First-principles data

| Crystal | Symmetry | Functional | Remark | ΔH_mix relative to SrPb2Br6 (R-3m) and SrPb2I6 (R-3m) [meV atom⁻¹] |
|---|---|---|---|---|
| SrPb2I2Br4 | Pm, #6 | PET-OMat-S (machine-learned potential) | doubtful: it includes the strain energy of another functional's geometry | 11.71 |
| Sr2Pb4I5Br7 | Pm, #6 | DFT-LDA | doubtful: it includes the strain energy of another functional's geometry | 7.117 |